First-principles data

DFT-r2SCAN run on NbV2Ga2 (space group P4/mbm), Vac_Ga (q = 0), 30-atom cell, chemical potentials of the pure elements finished: ΔEf = 3.21 eV
optB88-vdW run on Pd5Ag2Te (space group I4mm), neutral Te vacancy, 32-atom cell, from the pure elements (remark: doubtful: it includes the strain energy of another functional's geometry) finished: ΔEf = 1.39 eV
DFT-r2SCAN run on KH3Cu2Se2O10 (space group C2/m), V_H (q = 0) (2-fold site), 36-atom cell, chemical potentials of the pure elements finished: ΔEf = 2.54 eV
DFT-PBEsol run on GeSi3C3Sn (space group Pm), neutral Ge vacancy, 32-atom cell, from the pure elements finished: ΔEf = 1.04 eV